Computed values

Sc2In2Al3N7 (R3m), -3% (0001) biaxial strain
functional: DFT (PBEsol)
orientationally averaged effective hole mass (harmonic average): 0.591 m_0
energy relative to the unstrained structure: 32.70 meV/atom
half-trace of the in-plane stress tensor (compression negative): -17.51 GPa